First-principles data

* Y2PdAl8 in P4/mmm, (100) surface, ending in Y2PdAl3 over 5 Al and, on the other side, ending in 5 Al over Y2PdAl3: r2SCAN mean surface energy 1.28 J/m², mean tensile surface stress averaged over directions 1.5 N/m